Calculated properties

According to r2SCAN, a Mn₂CuAl(111) slab (space group Fm3̄m) has a surface energy of 1.9 J/m². At the r2SCAN level, CeNiAl4 (space group Cmcm) shows a largest atomic moment of 0.79 μB, a magnetisation of 0.00 T, a size of the spin polarisation at Fermi level of 0.00 % and a lead of parallel spins over the best other order of -12 meV per magnetic atom. At the r2SCAN level, Ca₂FeO₄ (space group Cmce) (remark: the magnetic order is undecided) shows a largest atomic moment of 3.03 μB, a magnetisation of 0.53 T, a size of the spin polarisation at Fermi level of 32 % and a lead of parallel spins over the best other order of 1 meV per magnetic atom. According to r2SCAN, Zr₃N (space group Pnma) has a bulk modulus of 139 GPa. At the r2SCAN level, Nb6BiSb (space group Pm-3) shows a density of 9.81 g/cm³, an energy above competing phases of 2 meV/atom, a cohesive energy of 5.63 eV/atom and a states at Fermi level of 0.32 per eV per atom. According to r2SCAN+rVV10, MgZnGe2As3P (space group P1) has a density of 4.49 g/cm³, an energy above competing phases of 24 meV/atom and a cohesive energy of 3.32 eV/atom. According to GW (G₀W₀@r2SCAN), RbLu(NO₃)₄ (space group P4̄2₁c) (start: r²SCAN) has a calculated band gap of 8.4 eV. At the r2SCAN level, a Ti₈Tc₃Ni₅(100) slab (space group Pm3̄m) shows a surface energy of 2.5 J/m². According to r2SCAN+rVV10, ZnBeSe₂ (space group P4̄m2) has a calculated least direct gap of 3.03 eV. At the r2SCAN+rVV10 level, Bi₂AlO₅ (space group P1) shows an energy of formation of -1.9 eV per atom. At the G₀W₀@r2SCAN (with r2SCAN's spin-orbit coupling added) level, AgTaS₃ (space group Cc) shows a calculated least direct gap by G0W0 with spin-orbit coupling of 1.76 eV and a calculated excess of the least direct gap over the band gap by G0W0 with spin-orbit coupling of 0.27 eV. According to r2SCAN, Sr₂Co₂ScN₃ (space group Cmcm) has a density of 4.69 g/cm³, an energy above competing phases of 167 meV/atom, a cohesive energy of 4.75 eV/atom and a states at Fermi level of 0.26 per eV per atom.